First-principles data

| compound | symmetry | theory | remark | energy of mixing ΔE_mix (reference states: Pt5Ga3 and Pt5In3, both in space group Pbam) [meV per atom] |
|---|---|---|---|---|
| ordered Pt5In0.5Ga2.5 | P2/m | DFT-LDA | doubtful: it includes the strain energy of another functional's geometry | 18.57 |